Calculated properties

| formula | symmetry | functional | remark | formation enthalpy [eV per atom] |
|---|---|---|---|---|
| trigonal GeSiCSn | P3m1 | DFT-PBE | - | 0.39 |
| Pb2SeTe | R-3m | BLYP | - | -0.58 |
| tetragonal WGeSi | I4mm | DFT-PBE | doubtful: it includes the strain energy of another functional's geometry | -0.10 |
| tetragonal YScN2 | P4/mmm | revPBE | doubtful: it includes the strain energy of another functional's geometry | -1.59 |
| monoclinic ordered Ge1.5Si1.5N4 | Cc | BLYP | doubtful: it includes the strain energy of another functional's geometry | -0.42 |
| orthorhombic ZnAgZr4 | Cmmm | PET-OMAD-S (machine-learned potential) | - | -0.14 |
| half-Heusler TaFeSb | - | PET-OMat-S (machine-learned potential) | - | -0.28 |
| monoclinic H4MnO2Br2 | C2/m | DFT (r2SCAN) | not the ground state | -1.17 |